LDA (VWN) run on cubic PdF2 (space group Fm-3m, cubic) (remark: doubtful: it includes the strain energy of another functional's geometry) finished: relative energy (rutile phase = 0) = 202.3 meV/atom
RPA@r2SCAN run on fluorite-type BiO2 finished: relative energy (rutile phase = 0) = 69.71 meV/atom
RPA@r2SCAN run on TaO2 (space group I41/amd) finished: relative energy (rutile phase = 0) = 26.66 meV/atom